Computed values

| formula | symmetry | case | method | remark | result |
|---|---|---|---|---|---|
| HfPd₅Al | P4/mmm | neutral Hf-on-Al antisite (HfAl), pure-element reservoirs, 56-atom supercell | PBEsol | - | formation energy 1.42 eV |
| ordered Cs₂N₃Br₀.₅Cl₀.₅ | Cmmm | - | HSE06 | - | calculated E_gap 5.23 eV |
| Fe₂PtAl₃ | P4/mmm | - | r2SCAN | doubtful: it includes the strain energy of another functional's geometry | ΔEf -0.47 eV atom⁻¹ |
| Sr₂RuGa | R3m | neutral Sr vacancy defect (VSr) (site 1 of 2), pure-element reservoirs, 28-atom supercell | MACE-MPA-0 (machine-learned potential) | - | formation energy 1.91 eV |
| LiBC | P6̄m2 | - | LAK | - | density of states N(E) averaged over approximately EF ± 0.4 eV 0.037 states/eV per atom |
| ScPd₂Ag | P4/mmm | neutral Sc vacancy defect (VSc), 32 atoms per supercell | PBEsol | - | density of states N(E) averaged over approximately EF ± 0.4 eV 0.171 states/eV per atom |
| BaTiBi₃(101̄0) surface | P6₃/mmc | t_film = 19.5 Å | BEEF-vdW | - | WF 3.84 eV |
| K₂NiCl₄ | I4/mmm | - | AM05 | - | total magnetic moment per atom 0.09 μ_B/atom |
| Sc₂Ag₂C | R3̄m | - | r²SCAN+rVV10 | - | mean atomic volume 17.1 Å³ per atom |
| Hf4TaSe10 | P-3m1 | As substituting for Se (site 1 of 5), 1 in 40 | r2SCAN | - | density of states N(E) averaged over approximately EF ± 0.4 eV 0.215 states/eV per atom |
| Li2TlSbBr6 | R-3 | Se substituting for Br, 1 in 18 | r2SCAN | - | a 6.911 Å; cell length c 23.55 Å; average distance from the dopant site to its 3 nearest neighbors 2.643 Å; change in average atomic volume -1.690 % |
| YVGe(100) surface | P4/nmm | t_film = 7.7 Å | r2SCAN | doubtful | WF 3.60 eV |
| SrSn₂Te₃ | P3̄m1 | - | PBEsol | without LO-TO splitting | highest phonon wavenumber at q = 0 (without LO–TO splitting) 141 1/cm |
| Cu₂HgSnSe₂Te₂ | Fmm2 | neutral Cu vacancy defect (VCu), 32 atoms per supercell | r2SCAN | - | average nearest-neighbor outward relaxation at the defect site -0.061 Å; max. displacement of host atoms 0.159 Å |
| HfTi₂AlN(110) surface | Cmcm | t_film = 11.9 Å | HSE06 | - | calculated E_gap 0.00 eV |
| In₃Bi₃Se₈ | R3̄m | Sb substituting for Bi (SbBi), substituted fraction x = 1/6 | r2SCAN | - | density of states N(E) averaged over approximately EF ± 0.4 eV 0.244 states/eV per atom |